compound & symmetry & case & method & remark & result \\
\hline
Zr5Rh4Cu & P4/mmm & - & SG4 & - & average DOS within approximately ±0.2 eV of the Fermi level 0.909 states/eV per atom \\
Ba$_3$Ag$_2$Zn$_4$ & C2/m & - & r²SCAN & - & average DOS within approximately ±0.2 eV of the Fermi level 0.655 states/eV per atom \\
(10$\bar{1}$0) RuIr$_3$ surface & R$\bar{3}$m & 7.8 Å thick layer & GGA-PBEsol & - & average DOS within approximately ±0.2 eV of the Fermi level 1.235 states/eV per atom \\
Y2GeAs & - & (010) film, about 11 Å thick (on the ordered crystal's own axes), with Sc for the outermost Y & HLE17 & doubtful: the run may have ended in a false, metastable or unconverged electronic or spin state & average DOS within approximately ±0.2 eV of the Fermi level 0.522 states/eV per atom \\
MgAg5Ga6 & C2/m & (010) surface, 4.4 Å film & r2SCAN+D3(BJ)-ATM & doubtful & average DOS within approximately ±0.2 eV of the Fermi level 0.487 states/eV per atom \\
CaRuCuSi$_2$ & - & film, in (100) orientation,, with a thickness of about 8 Å & r²SCAN & - & average DOS within approximately ±0.2 eV of the Fermi level 0.576 states/eV per atom \\
Au2Zn2In & P4/mbm & (100) surface, 7.8 Å film & SG4 & - & average DOS within approximately ±0.2 eV of the Fermi level 0.353 states/eV per atom \\
CaNiPN & P4/nmm & (100) surface, 7.2 Å film & DFT-LDA & - & average DOS within approximately ±0.2 eV of the Fermi level 0.432 states/eV per atom \\
(110) NbRh surface & Pmma & 7.8 Å thick layer & HSE & - & average DOS within approximately ±0.2 eV of the Fermi level 0.535 states/eV per atom \\
(100) Lu$_2$Au$_2$In surface & P4/mbm & 11.6 Å thick layer & r²SCAN & - & average DOS within approximately ±0.2 eV of the Fermi level 0.732 states/eV per atom \\
Rh$_3$Sn$_4$ & - & film, in (100) orientation,, with a thickness of about 12 Å & GGA-PBEsol & doubtful & average DOS within approximately ±0.2 eV of the Fermi level 0.482 states/eV per atom \\
(010) IrPdSi$_2$ surface & Pmc2$_1$ & 12.1 Å thick layer & HSE & - & average DOS within approximately ±0.2 eV of the Fermi level 0.149 states/eV per atom \\
(110) Mg$_4$ZnGa surface & P4/mmm & 11.5 Å thick layer & HSE & doubtful & average DOS within approximately ±0.2 eV of the Fermi level 0.374 states/eV per atom \\
Pd5Au & C2/m & (010) surface, 16.6 Å film & mBEEF & doubtful & average DOS within approximately ±0.2 eV of the Fermi level 1.774 states/eV per atom \\
(10$\bar{1}$0) Y$_6$RuSb$_2$ surface & P$\bar{6}$2m & 7.0 Å thick layer & WC & - & average DOS within approximately ±0.2 eV of the Fermi level 1.187 states/eV per atom \\
ZrNbNiP & P2$_1$/m & - & TM & - & average DOS within approximately ±0.2 eV of the Fermi level 0.780 states/eV per atom \\
W2Co & I4/mcm & (101) surface, 3.7 Å film & GGA-PBEsol & - & average DOS within approximately ±0.2 eV of the Fermi level 1.296 states/eV per atom \\
(110) NbMo$_8$ surface & I4/mmm & 13.3 Å thick layer & DFT-LDA & - & average DOS within approximately ±0.2 eV of the Fermi level 0.755 states/eV per atom \\
V3Ru & Cmcm & (001) surface, 6.3 Å film & r²SCAN & - & average DOS within approximately ±0.2 eV of the Fermi level 1.230 states/eV per atom \\
Ru$_4$CoAl$_5$ & P4/mmm & - & HSE & - & average DOS within approximately ±0.2 eV of the Fermi level 0.496 states/eV per atom \\
Pt3Cu2 & R-3m & (10-11) surface, 9.4 Å film & HSE & - & average DOS within approximately ±0.2 eV of the Fermi level 0.599 states/eV per atom \\
(10$\bar{1}$1) Ta$_6$Al$_7$ surface & R$\bar{3}$m & 13.1 Å thick layer & HSE & - & average DOS within approximately ±0.2 eV of the Fermi level 0.478 states/eV per atom \\
(110) Mn$_3$Co$_5$Ni$_2$ surface & P4/mmm & 3.4 Å thick layer & GGA-PBEsol & not the ground state & average DOS within approximately ±0.2 eV of the Fermi level 1.141 states/eV per atom; degree of spin polarisation around E$_F$ -42.24 %; largest on-site spin moment 3.676 μ_B \\
(11$\bar{2}$0) TaSnSe$_2$ surface & P6$_3$/mmc & 5.1 Å thick layer & GGA-PBEsol & - & average DOS within approximately ±0.2 eV of the Fermi level 0.534 states/eV per atom \\
VNiGe & P21/m & - & N12 & - & average DOS within approximately ±0.2 eV of the Fermi level 0.600 states/eV per atom \\
(11$\bar{2}$0) Ta$_3$TiC$_4$ surface & R$\bar{3}$m & 6.2 Å thick layer & HISS & - & average DOS within approximately ±0.2 eV of the Fermi level 0.329 states/eV per atom \\
(001) CrRu$_3$ surface & Pmmn & 13.8 Å thick layer & r²SCAN & - & average DOS within approximately ±0.2 eV of the Fermi level 0.909 states/eV per atom \\
(0001) Sc$_2$Ni$_6$Si surface & P$\bar{3}$m1 & 21.2 Å thick layer & GGA-PBEsol & - & average DOS within approximately ±0.2 eV of the Fermi level 0.504 states/eV per atom \\
Hf$_3$Si$_2$ & - & film, in (101) orientation,, ≈8 Å thick, Hf → Zr substitution at the outermost Hf sites & HSE & - & average DOS within approximately ±0.2 eV of the Fermi level 0.543 states/eV per atom \\
Zr$_2$TaRh & P4/mmm & - & WC & - & average DOS within approximately ±0.2 eV of the Fermi level 0.886 states/eV per atom; average band velocity magnitude at E$_F$ 3.619 10⁵ m/s \\
(11$\bar{2}$0) YCuSi surface & P$\bar{6}$m2 & 16.3 Å thick layer & r2SCAN+SOC & - & average DOS within approximately ±0.2 eV of the Fermi level 0.524 states/eV per atom \\
(100) Ti$_5$MoCu$_2$ surface & I4/mmm & 11.1 Å thick layer & DFT-LDA & - & average DOS within approximately ±0.2 eV of the Fermi level 1.498 states/eV per atom \\